First-principles data

Co1 Ga4 Ir1 Sc2 [No. 38], ε_biax = -2% in the (001) plane
functional: SCAN+rVV10
electronic density of states near the Fermi level (within about 0.2 eV): 0.658 states/eV per atom

K1 Rh1 Se2 [No. 166]
functional: hybrid DFT (HSE06)
remark: doubtful
hole eff. mass (directional harmonic avg.): 1.440 m_e

CoPd4In3 [P2/m], -0.8% biaxial strain in the (001) plane
functional: HSE12
electronic density of states near the Fermi level (within about 0.4 eV): 0.255 states/eV per atom
largest local magnetic moment (spin contribution): 2.007 μB

Fe5 Mn2 Ti1 [No. 139], ε_biax = -1.5% in the (001) plane
functional: DFT (r2SCAN)
remark: doubtful
net spin moment: 2.3 μB per atom

Co1 Ir2 W1 [No. 38]
functional: hybrid DFT (HSE06)
remark: doubtful
E_form: -0.3 eV atom⁻¹

As2 Ba2 Cd1 [No. 72]
functional: DFT (r2SCAN)
effective mass of electrons: 0.54 m_e

Cs2 F6 Hf1 [No. 225]
functional: DFT-PBEsol
E_form: -3.5 eV atom⁻¹

Ni4 S4 Zr1 [No. 121]
functional: HSE12
theoretical VBM–CBM gap: 0.0 eV

Mn13Co2 [C2/m]
functional: DFT-PBEsol
remark: doubtful
E_form: 0.0 eV atom⁻¹

Ba3 Bi4 Sc2 [No. 12], ε_biax = -0.75% in the (100) plane
functional: GW (G₀W₀@PBE)
theoretical VBM–CBM gap: 1.1 eV

Cd2 Pb3 Se6 Sn1 [No. 164]
functional: MACE-MPA-0 (machine-learned potential)
E_form: -0.5 eV atom⁻¹

Ag1 Cr4 Hg1 Se8 [No. 216], parallel (FM) spin order
functional: DFT-PBEsol
average volume per atom: 21 Å^3/atom

Pb2Hg3S4Se [Imm2]
functional: hybrid DFT (HSE06)
D_calc: 6.683 g/cc
average nearest-neighbor distance: 2.647 Å
lattice parameter a: 4.356 Å
b lattice parameter: 4.410 Å
c: 31.64 Å
⟨d⟩ from the Pb site to its 4 NNs: 2.864 Å

Fe1 Pd1 [No. 51]
functional: WC
electronic density of states near the Fermi level (within about 0.2 eV): 0.923 states/eV per atom
Fermi-surface average of vF: 3.083 10⁵ m/s
DOS spin polarization near EF: -72.82 %
largest local magnetic moment (spin contribution): 2.963 μB
expt.: Fe1 Pd1 (CuAuI type, P4/mmm): ordered moment = 2.85 μB (for Fe)

Hg1 Sn1 Zr2 [No. 123]
functional: PET-OMat-S (machine-learned potential)
average volume per atom: 22 Å^3/atom

Cs2 Si1 Zn1 [No. 63], -3% (001) biaxial strain, out-of-plane dimension fixed
functional: DFT (r2SCAN)
effective mass of electrons: 0.57 m_e